DFT results

1. hydroxylated α-Al2O3(0001) (15.3 bridging OH/nm²), ordered monolayer of the silanetriol C6H8O3Si (O-H* + R-Si(OH)3 → O-Si(OH)2R* + H2O, R = phenyl): optB88-vdW on rev-vdW-DF2 geometries (remark: this kind of calculation missed its lab check; the silanes aren't cross-linked) grafting density σ with the lower energy per molecule (tested at 3.41 and 5.11) 3.41 molecules/nm²
2. bare TiN(100), bis(ethylbenzene)molybdenum adsorbed on a full inhibitor layer of butanethiol (bound by BuSH → C4H9S* + ½ H2; 5.6 per nm²), 1.78 nm² cell: r2SCAN+rVV10 (remark: not checked against measurements; a structure isn't fully relaxed; its electronic state is in doubt; the reference layer relaxed to a lower form) molecular adsorption energy (negative if bound) -0.59 eV
3. O interstitial in amorphous In-Ga-Zn-O (In:Ga:Zn = 3:1:1): DD-PBE0 (remark: a learned potential made the glass; not checked against measurements, and a related check on crystals missed) site-to-site variation (standard deviation) of the 0/-2 defect level 0.26 eV, standard deviation across defect sites of the 0/-2 thermodynamic transition level measured from the valence band edge 0.24 eV
4. a-InGaZnO (In:Ga:Zn = 1:1:2), O atom (bonded to 2 Ga and 1 Zn; 3.98 Å from the defect) at interstitial H (charge -1; as H on metal; nearest metals Zn at 1.7 Å, Zn at 1.7 Å, Ga at 2.5 Å, Zn at 3.0 Å and Ga at 3.2 Å): r2SCAN meta-GGA (remark: not checked against measurements; a learned potential made the glass; usually not the lowest form at this charge; without the cell's charged background, about 0.2 eV higher per unit of positive charge; with the core hole its sign may differ) O 1s BE shift (initial state only) vs. mean O BE of the defect-free film -0.38 eV, initial-state O 1s core-level binding energy shift relative to the same atom in the defect-free structure -0.02 eV
5. CH2CF2 adsorbed on Ir(111): optB88-vdW//rev-vdW-DF2 (remark: the same calculation in rev-vdW-DF2 missed its lab check on binding energies) ΔG of adsorption at 200 °C and a pressure of 10 Pa, harmonic adsorbate model -0.15 eV, ΔG of adsorption at 300 °C and a pressure of 10 Pa, harmonic adsorbate model 0.12 eV, ΔG of adsorption at 400 °C and a pressure of 10 Pa, harmonic adsorbate model 0.38 eV
6. electron-induced dipolar dissociation of gaseous FNO into O⁻ and NF⁺: ωB97M-V//ωB97X-D3(BJ) (remark: not checked against measurements) thermochemical threshold E_th(0 K) 16.50 eV
7. (11-24)[1-100] symmetric tilt grain boundary in hcp Ru: r2SCAN meta-GGA (remark: not checked against measurements) interfacial work of separation 5.03 J m⁻²
8. Ge segregated at the Σ5 (310)[001] symmetric tilt grain boundary in fcc Cu, Cu-site substitution, d = 2.1 Å from the GB plane, GB area per solute 0.81 nm²: r2SCAN meta-GGA (remark: this method missed its lab check) solute segregation energy, referenced to a substitutional site in bulk Cu (negative values favour segregation) -0.12 eV
9. anatase-phase TiO2 with 1 Be substituted for Ti and 1 O atom removed in a cell of 16 formula units, lowest-energy configuration found, zero stress, space group P1: r2SCAN+rVV10 (remark: not checked against measurements) O weight at the valence band maximum (VBM) 0.97, fraction of Ti character at the bottom of the conduction band 0.97
10. N on O's site in amorphous In-Ga oxide (In:Ga = 1:1), mean over 7 sites with 1 In + 2 Ga around the replaced O: HSE06 hybrid DFT (remark: a learned potential made the glass; not checked against measurements, and a related check on crystals missed; a single hole may be bound too weakly) (+1/0) charge transition level below the CBM 0.56 eV, (0/-1) charge transition level below the CBM 0.82 eV, (+1/0) charge transition level above the VBM 2.13 eV, (0/-1) charge transition level above the VBM 1.87 eV
11. the gas-phase dissociative ionization e⁻ + ICl → I⁺ + Cl + 2 e⁻: ωB97M-V//ωB97X-D3(BJ) (remark: not checked against measurements) thermochemical threshold E_th(0 K) 12.36 eV
12. gas-phase dissociative electron attachment e⁻ + MoOCl(OMe) → MoOCl + OCH3⁻: PBE0-D3(BJ)//ωB97X-D3(BJ) (remark: not checked against measurements) thermochemical threshold E_th(0 K) 2.58 eV
13. N_O in low-density a-InGaZnO4 (5.53 g/cm³), fourfold O site in the pristine host, with Ga at 1.90 Å, Zn at 2.02 and 2.12 Å, and In at 2.11 Å: HISS (remark: a learned potential made the glass; not checked against measurements, and a related check on crystals missed; a single hole may be bound too weakly; one site in one model) correlation energy U -0.51 eV
14. ditantalum carbide (Ta2C) (space group P-3m1), Mo diffusion by exchange with a vacancy, substitutional on the Ta site, paired with V_Ta: optB86b-vdW on r2SCAN geometries (remark: the same calculation in r2SCAN missed its lab check) activation energy of diffusion at a fixed vacancy concentration 3.04 eV
15. hafnium zirconate (HfZrO4) (space group Pc), V_Zr defect, total magnetic moment 0 μB for q = -2 and 1 μB for q = -3, metastable configuration at q = -3: HISS (remark: a lower electronic state was found; one charge is never the lowest (negative U); such values missed their lab check) reorganization energy in charge state -2, from the optimized geometry of charge state -3 3.65 eV
16. organosilicate glass (SiCOH) with two methyl groups to three Si (modelled as Si27C18O45H54), reaction Si-CH3 + HCl → Si-Cl + CH4 of one molecule with one Si-CH3 bond, at one 1.85 Å bond picked as typical, with the attacked Si bonded to 3 O and 1 C, and the leaving C to 3 H and 1 Si at angles of 108°, 112° and 113° to the bond, at the transition state: r2SCAN+rVV10 (remark: the glass is a bond-switching model) wavenumber of the imaginary mode with the remaining glass immobilised 264 cm^-1, r(Si_attacked–C_leaving) 2.13 Å, distance between the attacked Si and the Cl of the molecule 3.25 Å, interatomic distance between the reacting molecule's Cl and the migrating H 2.47 Å, d(C_leaving–H_transferred) 1.13 Å
17. H adatom adjacent to a vacant Mo site in suspended monolayer 2H-MoS2: rev-vdW-DF2 (remark: not checked against measurements) formation energy when neutral (from H2 gas and bcc Mo) 6.55 eV
18. gas-phase reaction InMe2(hmds) → InMe2 + hmds, hmds: bis(trimethylsilyl)amido: ωB97M-V//PBE0-D3(BJ) (remark: not checked against measurements) bond dissociation energy at 298 K (as an enthalpy) 353.4 kJ/mol, free energy change ΔG for the reaction at 298 K, 1 bar 289 kJ/mol, free energy change ΔG for the reaction at 500 K, 1 bar 245 kJ/mol, free energy change ΔG for the reaction at 700 K, 1 bar 200 kJ/mol
19. polar orthorhombic (Pca21) ZrO2 with Ta on 12.5% of the cation sites and compensating vacancies on 3.12% of the cation sites, stress-free, one quasi-random Zr27Ta4O64 cell, uniform polarization reversal with the polar and spacer layers swapping roles: r2SCAN+rVV10 mean anion displacement relative to the cations 0.569 Å, mean effective charge of an anion over its switching displacement -1.96 e
20. hydrolytic Si–O scission in aqueous acid (H3O⁺) of the SiF3-OGe(OH)3 cluster representing the oxide of SiGe, microsolvated by 3 extra waters, 1 mol/L etchant, associative route: r2SCAN-D4/SMD//B3LYP-D4 (remark: this method missed its lab check; in ωB97M-V/SMD it lies below a neighboring minimum, so is no barrier from that side; probably too high, as the hydronium must stay beside the bond) free energy of the third activated complex (H transfer) relative to the sum of the individual reactant free energies at 25 °C 40.0 kJ/mol
21. gas-phase electron-impact dissociative ionization IrHF2 + e⁻ → H⁺ + IrF2 + 2e⁻: B2GP-PLYP-D3(BJ)//ωB97X-D3(BJ) (remark: not checked against measurements) thermochemical threshold E_th(0 K) 16.30 eV
22. W_2 cluster supported on a MoTe2 monolayer, lowest-lying isomer found, unreacted with the support: r2SCAN+rVV10 (remark: this method missed its lab check; rests on an intact structure that is metastable against reacting with the surface) ΔE per atom relative to bulk metal 5.46 eV, E_bind per atom, free-atom reference (positive = stable) 2.90 eV
23. gaseous Si2H4, name: disilene: CCSD(T)//ωB97X-D3(BJ) (remark: not checked against measurements; spin-contaminated) anion vertical detachment energy 1.63 eV
24. NH3 on NH2/H-terminated Si(100)-(2×1), one of each per dimer, with the NH2 groups all on one side of the dimer row, 0.85 intact molecules per nm²: ωB97M-V//r2SCAN+rVV10 (remark: not checked against measurements) adsorption energy (negative if bound) -0.38 eV